Calculated properties

compound & symmetry & case & method & result & lab value \\
\hline
SnGe₂Si₃N₈ & Pm & (001) plane strained biaxially by +1.2% & DFT (PBEsol) & maximum first-shell N–neighbour separation r_max 2.013 Å; ε⊥ (normal to the (001) plane) -0.837 % & - \\
Al₄Sb₃P & P-43m & +2% uniaxial deformation along [111] & MACE-MPA-0 (machine-learned potential) & strain energy Es 3.048 meV atom⁻¹; uniaxial stress (+ tensile, − compressive) 1.786 GPa & - \\
NiSi₃P₄ & I-42m & - & SCAN & calculated minimum direct energy gap 0.630 eV & - \\
Ti₂BaSb₂S & P4/mmm & +1.6% uniaxial deformation along [001] & DFT (PBE) & total magnetic moment per atom 0.27 μB per atom & - \\
LaNbO4 & P-4m2 & - & DFT (r2SCAN) & calculated density 6.493 g/cm^3; average nearest-neighbour interatomic distance 2.154 Å; length of lattice vector a 3.619 Å; unit-cell edge length c 5.776 Å; average of the 4 shortest interatomic distances from the La site 2.286 Å & LaNbO4 (monoclinic, C2/c): density = 5.906 g/cm³ (powder, X-ray density, XRD unit cell) \\
Cd2SeTe & P3m1 & - & AM05 & polycrystalline shear modulus in the Voigt-Reuss-Hill approximation 13.51 GPa; Young's modulus (Voigt–Reuss–Hill average) 36.93 GPa; elastic constant C11 63.32 GPa; elastic constant C12 39.15 GPa; elastic constant C13 33.83 GPa & - \\
VHfSiGe & Pmm2 & - & DFT (PBEsol) & calculated density 8.673 g/cm^3; average nearest-neighbour interatomic distance 2.621 Å; length of lattice vector a 2.973 Å; lattice parameter b 8.327 Å; unit-cell edge length c 5.106 Å; average of the 12 shortest interatomic distances from the Hf site 2.895 Å & - \\
TiSiC₂ & R3m & - & DFT (PBEsol) & formation enthalpy -0.09 eV/atom & - \\